Simulation summary

compound	system	method	remark	result
amorphous InGaZnO4 of low density (4.75 g/cm³)	In atom (bonded to 5 O at 2.06 to 2.22 Å), defect-free, quenched sample 3	r²SCAN	such values missed their lab check, which had only other elements; a learned potential made the glass	quadrupole coupling C_Q of ¹¹⁵In 189 MHz; field-gradient asymmetry η 0.45
a-HfO2 with an OH site density of 6.7 sites/nm²	reaction O-H* + MoO2Cl2 → O-MoO2Cl* + HCl at a full inhibitor layer of butanethiol (bound by BuSH + OH* → C4H9S* + H2O; 3.3 per nm²), 1.19 nm² surface unit cell, gas-phase pressure of 10 Pa	transition-state theory on HSE06-D3(BJ)//r2SCAN+rVV10	not checked against measurements; from a constrained structure, not a true saddle; one patch of a glass that a learned potential made; the top may be a constrained point on the way into the layer; with estimated vibrations	log10 of the rate constant of the reaction from the adsorbed state in s⁻¹ (400 °C) 4.8
dried a-SiO2 substrate with strained Si exposed at the surface and free OH at 1.4 groups/nm²	tricarbonyl(trimethylenemethane)ruthenium adsorbed, slab cell with a surface area of 1.45 nm²	HSE06-D3(BJ)//r2SCAN+rVV10	not checked against measurements; one patch of a glass that a learned potential made; the slab has a lower form	molecular adsorption energy (negative if bound) -0.77 eV
wurtzite-structure AlN with 4.17% of its cation sites occupied by La	no applied stress, one SQS realization with cell contents Al46La2N48	r2SCAN+rVV10	-	longitudinal sound speed along c at open circuit 10.44 km/s
reaction 3 Rh(Me-amd)(CO)2(g) + 2 Si2H6(g) → Rh3Si4(s) + 3/2 CH3CHNCH3(g) + 3/2 CH3NCCH2(g) + 3 HCN(g) + 6 CO(g) + 9 H2(g)	Me-amd: N,N'-dimethylacetamidinate	optB88-vdW//rev-vdW-DF2	this method missed its lab check, putting depositions too far uphill	electronic reaction energy 5.90 eV; reaction free energy with each gas at 1 bar (200 °C) -5.58 eV; reaction free energy with each gas at 1 bar (300 °C) -7.63 eV; reaction free energy with each gas at 1 bar (400 °C) -9.69 eV
gas-phase reaction SiH2I2 + HCOOH → SiHI2OCHO + H2	-	PW6B95-D3(BJ)//ωB97X-D3(BJ)	the same calculation in ωB97M-V missed its lab check on activation energies	activation enthalpy at 298 K (from separated reactants, singlet path) 85.4 kJ/mol
the gas-phase dissociative ionization e⁻ + Ga(allyl)Me2 → Ga(allyl)Me + CH3⁺ + 2 e⁻	-	B2GP-PLYP-D3(BJ)//ωB97X-D3(BJ)	not checked against measurements	thermochemical threshold energy at 0 K 12.91 eV
CNH2(ads) → NH2(ads) + C(ads) on W(110)	-	optB88-vdW//rev-vdW-DF2	not checked against measurements	reaction energy (each species adsorbed separately) -0.83 eV
AlMe2Cl adsorbed on Si(111), with one OH on each top Si atom	molecular adsorbate, areal density 0.87 nm⁻²	ωB97M-V//r2SCAN+rVV10	not checked against measurements; an idealized termination	adsorption energy (against half a free [AlMe2Cl]2 molecule) -0.82 eV
Hf_Ga-H complex near the a-HfO2/a-InGaZnO4 interface	2.9 Å into the a-InGaZnO4 from interface 1	r²SCAN	one site in one model; not checked against measurements	passivation reaction energy (negative if exothermic) exchanging atoms with H2 molecules (Fermi level at mid-gap of amorphous InGaZnO4) -1.34 eV
F_O at the 180° (100) domain wall in tetragonal PbTiO3	SrTiO3-clamped a and b axes, net charge +1 on the defect, crystal coordinates (0.5, 0.5, 0) in the non-polar parent cell, defect density on the wall 1 per 65 Å²	LDA on r2SCAN+rVV10 geometries	not checked against measurements; uncorrected for its images' field, which can attract the wall	binding energy to the wall (positive if they attract) 0.156 eV; size of its energy difference between the two domains 0.000 eV
ScF3(100) at its fivefold site	reaction Sc* + 3 F* + 2 PMe3(g) → Sc vacancy + ScF3(PMe3)2(g) at a top Sc atom (originally bonded to 5 F), A = 1.62 nm² per surface cell	RPBE//r2SCAN+rVV10	not checked against measurements; the vacancy's form may be peculiar to r2SCAN+rVV10	overall reaction energy per atom removed 3.09 eV